First-principles data

Within r²SCAN, AlGaPdNi (F-43m, #216) is found to have an unscreened intraband plasma energy of 7.68 eV, a lowest plasmon energy ħω_pl of 17.06 eV, a Q_LSP (−ε′/ε″) at 633 nm of 0.17, a solar absorptance of an opaque sample of 35 %, a T_vis of a 10 nm film of 50 % and an interband ε2 averaged over 800–2500 nm of 1.7.

Within r²SCAN, Mg2YCa2 (Cmmm, #65) is found to have an unscreened intraband plasma energy of 3.59 eV, a smallest principal Drude plasma energy ħω_p of 3.48 eV, a lowest plasmon energy ħω_pl of 9.91 eV, a Q_LSP (−ε′/ε″) at 633 nm of 0.82, a solar absorptance of an opaque sample of 37 % and a T_vis of a 10 nm film of 45 %.

La8RhAl2 (Immm) was studied in r²SCAN, where its unscreened intraband plasma energy equals 2.55 eV, its smallest principal Drude plasma energy ħω_p equals 2.42 eV, its lowest plasmon energy ħω_pl equals 10.59 eV, its Q_LSP (−ε′/ε″) at 633 nm equals 0.37, its solar absorptance of an opaque sample equals 35 % and its T_vis of a 10 nm film equals 21 %.

Within r²SCAN, SnPt (Pnma, #62) is found to have an unscreened intraband plasma energy of 4.84 eV, a smallest principal Drude plasma energy ħω_p of 4.38 eV, a lowest plasmon energy ħω_pl of 15.58 eV, a solar absorptance of an opaque sample of 41 %, a T_vis of a 10 nm film of 16 % and a spectral width of the hyperbolic regime of 0.00 eV.

Within r²SCAN, Pt8LaCaB2 (P6/mmm, #191) is found to have an unscreened intraband plasma energy of 3.86 eV, a smallest principal Drude plasma energy ħω_p of 3.02 eV, a lowest plasmon energy ħω_pl of 12.38 eV, a Q_LSP (−ε′/ε″) at 633 nm of 0.14, a solar absorptance of an opaque sample of 40 % and a T_vis of a 10 nm film of 23 %.

Within r2SCAN+rVV10, PtSr2 (C2/m, #12) is found to have an unscreened intraband plasma energy of 2.60 eV, a smallest principal Drude plasma energy ħω_p of 2.40 eV, a lowest plasmon energy ħω_pl of 7.32 eV, a Q_LSP (−ε′/ε″) at 633 nm of 0.36, a solar absorptance of an opaque sample of 48 % and a T_vis of a 10 nm film of 49 %.

Within r²SCAN, Sc2Ni6Si (C2/m) is found to have an unscreened intraband plasma energy of 3.26 eV, a smallest principal Drude plasma energy ħω_p of 2.58 eV, a lowest plasmon energy ħω_pl of 13.70 eV, a Q_LSP (−ε′/ε″) at 633 nm of 0.26, a solar absorptance of an opaque sample of 37 % and a T_vis of a 10 nm film of 23 %.

In12ScSr3 (P4/mmm, #123) was studied in r²SCAN, where its unscreened intraband plasma energy equals 5.47 eV, its smallest principal Drude plasma energy ħω_p equals 5.05 eV, its lowest plasmon energy ħω_pl equals 11.49 eV, its Q_LSP (−ε′/ε″) at 633 nm equals 1.3, its solar absorptance of an opaque sample equals 22 % and its T_vis of a 10 nm film equals 24 %.

Sn3Ga2 (R-3c, #167) was studied in r²SCAN, where its unscreened intraband plasma energy equals 6.53 eV, its smallest principal Drude plasma energy ħω_p equals 6.33 eV, its lowest plasmon energy ħω_pl equals 13.40 eV, its Q_LSP (−ε′/ε″) at 633 nm equals 1.3, its solar absorptance of an opaque sample equals 17 % and its T_vis of a 10 nm film equals 10 %.

CaGeSi (R-3m, #166) was studied in r²SCAN, where its unscreened intraband plasma energy equals 2.69 eV, its smallest principal Drude plasma energy ħω_p equals 2.09 eV, its lowest plasmon energy ħω_pl equals 0.68 eV, its interband absorption onset energy equals 0.89 eV, its width of the transparent region above the plasmon frequency equals 0.20 eV and its solar absorptance of an opaque sample equals 59 %.

CoSc2Ge3 (Cm, #8) was studied in r²SCAN, where its unscreened intraband plasma energy equals 2.96 eV, its smallest principal Drude plasma energy ħω_p equals 2.40 eV, its lowest plasmon energy ħω_pl equals 17.03 eV, its solar absorptance of an opaque sample equals 43 %, its T_vis of a 10 nm film equals 22 % and its spectral width of the hyperbolic regime equals 0.00 eV.

Within r²SCAN, In3Au2PdSc3 (P-62m, #189) is found to have an unscreened intraband plasma energy of 3.16 eV, a smallest principal Drude plasma energy ħω_p of 1.46 eV, a lowest plasmon energy ħω_pl of 11.88 eV, a solar absorptance of an opaque sample of 45 %, a T_vis of a 10 nm film of 24 % and a spectral width of the hyperbolic regime of 0.36 eV.